AM05 predicts that tetragonal Cu3Ni [I4/mmm, no. 139] has an E_form of 0.02 eV per atom.

PBEsol predicts that cubic ILi6O5P [F-43m, no. 216] has an E_form of -2.18 eV per atom.

r2SCAN+D3(BJ)-ATM+SOC predicts that orthorhombic CuLa2Zn [Amm2, no. 38] has an E_form of -0.19 eV per atom.

RPA@r2SCAN gives CdGeP2 chalcopyrite an E_form of -0.14 eV per atom. In experiments on it, the formation enthalpy is -97.2 kJ/mol.

PET-MAD-S 1.6 (machine-learned potential) predicts that rhombohedral MgN2Ta [R-3m, no. 166] has an E_form of -1.31 eV per atom.

TM gives tetragonal AlAu6Pd [I4/mmm, no. 139] an E_form of -0.19 eV per atom.

r2SCAN gives MgHfN2 [P3m1] an E_form of -1.57 eV per atom.

r2SCAN+D3(BJ) gives Y2CuO2 [I4/mmm] an E_form of -2.52 eV per atom.

SevenNet-0 (machine-learned potential) predicts that hexagonal As2AuBa2In [P-6m2, no. 187] has an E_form of -0.82 eV per atom.

AM05 gives rhombohedral Al3As3GaP [R3m, no. 160] (remark: doubtful: it includes the strain energy of another functional's geometry) an E_form of -0.40 eV per atom.

PET-MAD-S 1.6+D3(BJ) (machine-learned potential) predicts that SbGa3Se4Te2 [Cm] has an E_form of -0.44 eV per atom.

r2SCAN gives triclinic Cr2MnTe4 [P-1, no. 2] an E_form of -0.48 eV per atom.

LDA gives orthorhombic CoHfZn [Cmcm, no. 63] an E_form of -0.45 eV per atom.

HSE06 predicts that orthorhombic CdMnSe2 [Pmm2, no. 25] (remark: not the ground state) has an E_form of -0.90 eV per atom.

HSE06 gives monoclinic Cu2NiSe2SiTe2 [C2, no. 5] (remark: doubtful: it includes the strain energy of another functional's geometry) an E_form of -0.21 eV per atom.

PBEsol predicts that rhombohedral ordered Sn0.5Si0.5Pb [R3m, no. 160] has an E_form of 0.35 eV per atom.

HSE06 predicts that tetragonal Cu3Ga3Se8Si [P-4, no. 81] has an E_form of -0.61 eV per atom.

AM05 gives FeB-type SiZr (remark: doubtful: it includes the strain energy of another functional's geometry) an E_form of -1.05 eV per atom. Experimentally, SiZr (Pnma) has a formation enthalpy of -37 kcal/mol (FeB type, 298 K).

PBEsol gives SrZn2PtGe [I4mm] an E_form of -0.56 eV per atom.

PBEsol predicts that In6SbPTe4 [C2/m] has an E_form of -0.21 eV per atom.

r2SCAN predicts that cubic FeGaSi [F-43m, no. 216] (remark: doubtful: a missing or small moment may come from starting with too little spin, or none) has an E_form of 0.14 eV per atom.

rVV10 predicts that W3TaGeSi7 [P4mm] has an E_form of -0.16 eV per atom.

PET-MAD-S 1.6 (machine-learned potential) gives AgHg2InTe2Se2 [Fmm2] an E_form of -0.33 eV per atom.

PBEsol predicts that monoclinic Bi3Fe2Pt2SbZr4 [C2, no. 5] has an E_form of -0.62 eV per atom.

LDA gives ZrPt3S8 [P-3m1] (remark: doubtful: it relaxed to a cell whose proportions differ from the given one's by over 8%) an E_form of -0.83 eV per atom.

SCAN+rVV10 predicts that rhombohedral BiF6Rb3 [R3, no. 146] has an E_form of -2.82 eV per atom.

MACE-MPA-0 (machine-learned potential) predicts that monoclinic O3SrTi [P21/m, no. 11] has an E_form of -3.27 eV per atom. In experiments on O3SrTi (Pm-3m), the formation enthalpy is -400.9 kcal/mol (298 K).

r2SCAN+SOC predicts that monoclinic C3Ge4Sn5 [Cm, no. 8] (remark: doubtful: it includes the strain energy of another functional's geometry) has an E_form of 0.52 eV per atom.

r2SCAN+rVV10+SOC predicts that monoclinic Al2Au2SSe3 [Pm, no. 6] has an E_form of -0.66 eV per atom.

WC predicts that orthorhombic AlInN6Sc4 [Amm2, no. 38] (remark: doubtful: it includes the strain energy of another functional's geometry) has an E_form of -1.51 eV per atom.

LDA predicts that tetragonal MgPd3Sc2 [P4/mmm, no. 123] has an E_form of -0.86 eV per atom.

r2SCAN+SOC gives Ag3BiTe4 [C2/m] (remark: doubtful: it includes the strain energy of another functional's geometry) an E_form of -0.07 eV per atom.